DFT results

According to LDA + Landauer transport, Ru in the Σ = 5 (210) symmetric tilt boundary of fcc Cu, tilt axis [001] (substituting for Cu, 7.0 solute atoms per nm²) (remark: the same calculation in r2SCAN missed its lab check on pure metals' clean boundaries; what a magnetic solute adds depends strongly on the functional; the functionals differ on the solute's moment; may not be converged; its magnetic state is unsure) has a spin-resolved specific resistance (spin up) of 1.47 fΩ m² and a RA_↓ of 1.57 fΩ m².
At the r²SCAN + Landauer transport level, a symmetric Σ5 [001] tilt grain boundary on the (310) plane of CsCl-type RuAl containing Mn in place of Ru (3.55 solute atoms per nm²) (remark: this method missed its lab check on pure metals' clean boundaries; what a magnetic solute adds depends strongly on the functional; may not be converged) shows a spin-resolved specific resistance (spin up) of 4.72 fΩ m² and a RA_↓ of 4.61 fΩ m².
According to PBEsol + Landauer transport, the Co-decorated (11-24)[1-100] symmetric tilt grain boundary in hcp Ru (substituting for Ru, 3.1 solute atoms per nm²) (remark: the same calculation in r2SCAN missed its lab check on pure metals' clean boundaries; the functionals differ widely on the added resistance; what a magnetic solute adds depends strongly on the functional; the functionals differ on the solute's moment; may not be converged; its magnetic state is unsure) has a spin-resolved specific resistance (spin up) of 1.44 fΩ m² and a RA_↓ of 1.46 fΩ m².